Computed values

## Pd7Te (#225)
SCAN results
D(E) averaged from about 0.4 eV below to about 0.4 eV above EF: 1.212 states/eV per atom

## Mg9LaY2 (#166), substitutional strontium on the lanthanum site (Sr_La), site fraction 1/4
AM05 results
D(E) averaged from about 0.4 eV below to about 0.4 eV above EF: 0.885 states/eV per atom

## Sr2Rh5Sb4 (#69), substitutional tin on the antimony site (Sn_Sb), site fraction 1/12
LDA results
D(E) averaged from about 0.4 eV below to about 0.4 eV above EF: 0.562 states/eV per atom

## Sr2Pd3AlSi4 (C222), Ag substituting for Pd (5-fold site), 1 in 9
MVS results
D(E) averaged from about 0.4 eV below to about 0.4 eV above EF: 0.350 states/eV per atom

## Nb4ZnSnC2 (#187)
r2SCAN+D3(BJ)-ATM results
D(E) averaged from about 0.4 eV below to about 0.4 eV above EF: 0.478 states/eV per atom

## V7Pt (#139), substitutional niobium on the vanadium site (Nb_V) (next to 4 Pt and 10 V), site fraction 1/28
BEEF-vdW results
D(E) averaged from about 0.4 eV below to about 0.4 eV above EF: 0.955 states/eV per atom

## CoNi4Cu3 (P2/m)
PBEsol results
D(E) averaged from about 0.4 eV below to about 0.4 eV above EF: 1.235 states/eV per atom
spin polarization near EF: -46.98 %
maximum site-projected spin moment: 1.732 μB

## U2Co2In (#127)
LDA+SOC results
D(E) averaged from about 0.4 eV below to about 0.4 eV above EF: 1.933 states/eV per atom

## Ba3Au3In6SiGe2 (#42)
WC results
D(E) averaged from about 0.4 eV below to about 0.4 eV above EF: 0.356 states/eV per atom

## CsCl-type PdCu
r2SCAN results
D(E) averaged from about 0.4 eV below to about 0.4 eV above EF: 1.015 states/eV per atom

## Sr2Zn3SnGe4 (#115)
LDA results
D(E) averaged from about 0.4 eV below to about 0.4 eV above EF: 0.249 states/eV per atom

## L12 Ni3Fe (Pm-3m), Be substituting for Ni, 1 in 24
r2SCAN results
D(E) averaged from about 0.4 eV below to about 0.4 eV above EF: 0.608 states/eV per atom
spin polarization near EF: -59.70 %
maximum site-projected spin moment: 3.141 μB

## LiBa2Fe2N3 (#15), substitutional oxygen on the nitrogen site (O_N) (6-fold site), site fraction 1/12
r2SCAN results
D(E) averaged from about 0.4 eV below to about 0.4 eV above EF: 0.307 states/eV per atom
net spin magnetization integrated over the cell: 0.043 μB
maximum site-projected spin moment: 2.483 μB

## CaLa2CBi (#123), substitutional boron on the carbon site (B_C), 16.7% B-doped
BEEF-vdW results
D(E) averaged from about 0.4 eV below to about 0.4 eV above EF: 0.593 states/eV per atom

## HfNb2TiO8 (#6), neutral niobium vacancy (V_Nb) (site 1 of 2), 24-atom supercell
HSE06 results
D(E) averaged from about 0.4 eV below to about 0.4 eV above EF: 0.353 states/eV per atom

## ferroferric oxide (Fe3O4) (#63), substitutional molybdenum on the iron site (Mo_Fe) (site 1 of 2), site fraction 1/18
MGGAC results
remark: not the ground state; doubtful: the average over energy may be far from the value at the Fermi level itself, and can even change the other way
D(E) averaged from about 0.4 eV below to about 0.4 eV above EF: 0.323 states/eV per atom

## 1T-tantalum(IV) sulfide
TASK results
D(E) averaged from about 0.4 eV below to about 0.4 eV above EF: 0.438 states/eV per atom

## VNi3Se4 (#215), neutral interstitial nitrogen atom (N_i), 32-atom supercell
r2SCAN+rVV10 results
D(E) averaged from about 0.4 eV below to about 0.4 eV above EF: 0.721 states/eV per atom

## TaMo2CN2 (P-6m2)
r2SCAN results
D(E) averaged from about 0.4 eV below to about 0.4 eV above EF: 0.302 states/eV per atom

## NbW2MoTe8 (Pmm2), Sb substituting for Te (next to 1 Nb and 2 W), 1 in 16
rev-vdW-DF2 results
D(E) averaged from about 0.4 eV below to about 0.4 eV above EF: 0.389 states/eV per atom

## Y4ZrN5 (#87), neutral zirconium antisite on the yttrium site (Zr_Y), 30-atom supercell
r2SCAN results
D(E) averaged from about 0.4 eV below to about 0.4 eV above EF: 0.178 states/eV per atom

## Ca2RhAu3Ga4 (#115), neutral rhodium antisite on the gold site (Rh_Au) (5-fold site), 30-atom supercell
PBEsol results
D(E) averaged from about 0.4 eV below to about 0.4 eV above EF: 0.434 states/eV per atom

## Ba3Ir4Ge16 (Fmmm), neutral Ge vacancy (site 4 of 4), 46-atom cell
rev-vdW-DF2 results
D(E) averaged from about 0.4 eV below to about 0.4 eV above EF: 0.425 states/eV per atom

## TaIr3Al2 (#123), substitutional indium on the aluminum site (In_Al), site fraction 1/8
LDA results
D(E) averaged from about 0.4 eV below to about 0.4 eV above EF: 0.314 states/eV per atom